First-principles data

1. wurtzite Al0.75Sc0.25N carrying Zn on the cation sublattice at 4.17% site occupancy and O on the anion sublattice at 4.17% site occupancy, stress-free, one quasi-random Al34Sc12Zn2N46O2 cell, lowest unconstrained path found for polarization reversal in 48 formula units: HSE06 on r2SCAN+rVV10 geometries (remark: not checked against measurements) energy barrier for polarization reversal 73.0 meV per formula unit
2. the gas-phase dissociation MnO(OH)2 → MnO(OH) + OH: B2GP-PLYP-D3(BJ)//ωB97X-D3(BJ) (remark: not checked against measurements; spin-contaminated) bond dissociation energy at 0 K 2.65 eV
3. amorphous mixed oxide of indium, gallium and zinc in the atomic proportions 4:1:1, O atom (of those within 4 Å) whose 1s level changes most at an O vacancy holding two H (charge 0): r2SCAN ΔSCF (remark: not checked against measurements; a learned potential made the glass; some sites include a lasting rearrangement of the glass) mean O 1s core-level binding-energy shift over 4 sites (relative to the O mean in the defect-free film) 0.19 eV, minimum ΔEB(O 1s) over 4 sites, referenced to the mean for O in the defect-free film -0.20 eV, maximum ΔEB(O 1s) over 4 sites, referenced to the mean for O in the defect-free film 0.76 eV, 1-standard-deviation spread of the O 1s XPS chemical shift over 4 sites 0.42 eV
4. Ir (space group Fm-3m), (465) surface, unreconstructed, vicinal to (111): RPBE on rescaled PBEsol geometries (remark: not checked against measurements) specific surface energy 2.32 J/m^2
5. single Zn impurity atom in glassy SiOₓ with x = 1.75, mean over cells' lowest sites: HSE06 on r2SCAN geometries (remark: not checked against measurements; the glass is a bond-switching model) E(2+/0) - E_VBM 1.54 eV
6. a-SiO2 with an OH site density of 4.1 sites/nm², reaction O-H* + Ru(EtCp)2 → O-Ru(EtCp)* + EtCpH (Ru(EtCp)2 = bis(ethylcyclopentadienyl)ruthenium) at a full inhibitor layer of tris(dimethylamino)(methyl)silane (bound by SiMe(NMe2)3 + H* → SiC5H15N2* + C2H7N; 1.4 per nm²), 1.45 nm² cell, gas at 10 Pa: transition-state theory on HSE06-D3(BJ)//r2SCAN+rVV10 (remark: not checked against measurements; one patch of a glass that a learned potential made; the product can fall back, so it assumes a further step that takes 1 s; the slab has a lower form; with estimated vibrations) log10 of the net rate per site in s⁻¹ at 150 °C, ignoring competing reactions -25.7, log10 of the net rate per site in s⁻¹ at 250 °C, ignoring competing reactions -21.4, log10 of the net rate per site in s⁻¹ at 350 °C, ignoring competing reactions -18.4
7. MgAu2Ga (space group P63/mmc, No. 194), r2SCAN structure: HSE06 + Boltzmann transport with a constant mean free path (remark: not checked against measurements) three-axis average of the transverse orbital MR at a field-mean free path product of 100 T nm 1.8 %, three-axis average of the transverse orbital MR at a field-mean free path product of 1000 T nm 42 %, longitudinal orbital MR (three-axis average, field × mean free path = 100 T nm) 0.70 %, longitudinal orbital MR (three-axis average, field × mean free path = 1000 T nm) 13 %
8. amorphous mixed oxide of indium, gallium and zinc in the atomic proportions 2:1:1, O atom (bonded to 1 In and 2 Ga; to 1 In, 2 Ga and 1 Zn without the defect; 2.15 Å from the defect) at an O vacancy (charge 0; the missing O was bonded to 2 In, 1 Ga and 1 Zn; nearest metals Zn at 1.4 Å, In at 2.3 Å, In at 2.4 Å, Ga at 2.4 Å and Zn at 3.5 Å): r2SCAN meta-GGA (remark: such values missed their lab check; a learned potential made the glass; it may ionize in a larger cell) ¹⁷O quadrupole coupling constant (C_Q) -3.78 MHz, asymmetry parameter η of the electric field gradient tensor 0.75
9. amorphous HfAl2O5, reaction Hf-O + HF → Hf-F + H-O of one molecule with one Hf-O bond, at one 2.12 Å bond picked as typical, with the attacked Hf bonded to 8 O, and the leaving O to 3 Hf at angles of 90° and 95° to the bond, in the product: r2SCAN+rVV10 (remark: a learned potential made the glass; other bonds change too; the molecule falls apart with no barrier) distance between the attacked Hf and the leaving O 3.11 Å, interatomic distance from the attacked Hf center to the F of the reacting molecule 2.05 Å, F(molecule)–H(transferred) distance 3.20 Å, interatomic distance between the departing O and the migrating H 0.98 Å
10. 4H-SiC, substitutional tantalum on the silicon site (Ta(Si)), on the 2a site with 4 C neighbours at a mean 1.88 Å, in the growth that favours it most, with chemical potentials relative to the elements of -1.35 eV for Ta and -0.59 eV for Si: r2SCAN with HSE06 band edges + a polaron self-interaction correction (remark: not checked against measurements) defect formation energy at the valence band maximum (q = 0) 3.81 eV
11. the aqueous cleavage of the In-N bond of In(OH)2(H2O)-NHIn(OH)2(H2O) (a cluster model of InN) by water, 3 further explicit waters, in pure water, hydrolysis: PBE0-D3(BJ)/SMD//B3LYP-D4 (remark: this method missed its lab check; the metal has fewer neighbors than in many solids, so may react far more easily than its film; the metal may hold too few waters; ωB97M-V's barriers on metals are below measured ones; forms with a further bridge, which can be much lower, were left out) effective activation Gibbs energy at 25 °C (maximum rise above the lowest preceding minimum, reactants included) 56.8 kJ/mol, log10 k (Eyring, per bond, k in s⁻¹, 25 °C, pure water) 2.8
12. isolated system of one neutral lithium atom and one neutral aluminum atom, lowest electronic state found, relative to the separate atoms: scalar-relativistic r2SCAN (remark: not checked against measurements) interatomic potential at 0.05 Å 8102.2 eV, interatomic potential at 0.07 Å 5201.9 eV, interatomic potential at 0.1 Å 3125.2 eV, interatomic potential at 0.125 Å 2205.5 eV, interatomic potential at 0.15 Å 1626.0 eV, interatomic potential at 0.2 Å 972.1 eV
13. h-BN, hydrogen interstitial (H(i)): r2SCAN+rVV10 with HSE06 band edges highest stable charge state 1 e, lowest stable defect charge state -1 e
14. W_Al at the Σ3 (112)[1-10] STGB in CsCl-type RhAl, one solute atom per 0.87 nm²: RPBE (remark: not checked against measurements) Rice-Wang ΔW_sep per solute, no solute migration to a better surface site after cleavage (< 0 embrittling) 0.65 eV
15. Al_4 cluster on the clean Ti-terminated TiN(111) surface, unreacted with the surface: RPBE (remark: the same calculation in r2SCAN+rVV10 missed its lab check; a larger cell may hold a lower, longer shape; the slab's magnetism may be an artefact) energy of the heaped or upright form less the flat-lying form 1.22 eV
16. Hf0.5Zr0.5O2:Ca (Pca2₁, 9.38% cation-site substitution, 4.69% of O sites vacant for charge balance), stress-free, one quasi-random Zr15Hf14Ca3O61 cell, lowest unconstrained path found for polarization reversal in 32 formula units: HSE06 on r2SCAN+rVV10 geometries (remark: not checked against measurements; a more distorted form of the stress-free polar phase is lower) energy barrier for polarization reversal 0.1 meV per formula unit
17. (110) generalized stacking fault at u = 0.5b (b = 1/2[1-11]) in a bcc W0.5Ta0.5 random solid solution, without segregation: PBEsol on r2SCAN geometries (remark: not checked against measurements) gamma-surface energy (GSFE) 1360 mJ/m²
18. a-Ga2O3, O atom (bonded to 3 Ga; 2.66 Å from the defect) at interstitial H (charge -1; as H on metal; nearest metals Ga at 1.5 Å, Ga at 2.9 Å, Ga at 2.9 Å, Ga at 3.0 Å and Ga at 3.0 Å): r2SCAN meta-GGA (remark: not checked against measurements; a learned potential made the glass; usually not the lowest form at this charge; includes a lasting rearrangement of the glass; without the cell's charged background, about 0.2 eV higher per unit of positive charge; with the core hole its sign may differ) ΔEB(O 1s, initial state) with respect to the pristine-film O average -0.39 eV, initial-state O 1s core-level binding energy shift relative to the same atom in the defect-free structure 0.21 eV
19. gaseous trimethylantimony (SbMe3), C atom (bonded to 3 H and Sb; one of 3 alike), isolated molecule: r2SCAN ΔSCF on r2SCAN+rVV10 geometries (remark: its lab check passed, but lacked some of these elements) EB(C 1s) (E_vac = 0, calibrated to one experimental line) 289.76 eV, ΔEB(C 1s) relative to C bound to 4 H in CH4(g) -1.08 eV, initial-state contribution to the carbon 1s chemical shift from carbon with 4 bonded hydrogen neighbours in CH4 vapour 0.26 eV, screening term in ΔEB(C 1s) relative to C bound to 4 H in CH4(g) -1.34 eV
20. Pt(111) with adsorbed Pt(CH2CHCH): r2SCAN+rVV10//rev-vdW-DF2 (remark: the same calculation in rev-vdW-DF2 missed its lab check) formation energy referenced to solid Pt and gas-phase CH4 and H2 3.25 eV
21. (100) IrAl surface (space group Pm-3m, No. 221), 17.9 Å slab, with a stepped cut in a cell of 4.23 × 4.23 Å: r2SCAN meta-GGA vacuum work function 4.17 eV
22. gaseous TeCl: ωB97M-V//PBE0-D3(BJ) (remark: spin-orbit coupling is treated only roughly) ground-state spin multiplicity 2
23. gaseous RhCp(CO)2: ωB97X-D3(BJ) dipole moment 2.34 D
24. SiMe2Cl2 adsorbed on amorphous Al2O3 with 7.2 OH per nm², coverage 0.90 per nm², intact: r2SCAN+rVV10 (remark: one small patch, and a learned potential made the glass; the surface is metastable, as it has a lower form; at best metastable, as a reacted form is lower in r2SCAN+rVV10) Q_Bader(adsorbate), net 0.00 e, vacuum level shift upon adsorption -0.24 eV